{"compound": "MgMnV(PO4)2F2", "space_group": "P-1", "method": "r2SCAN+U", "largest magnetic moment from the spin density integrated over an atomic sphere [μ_B]": 4.16}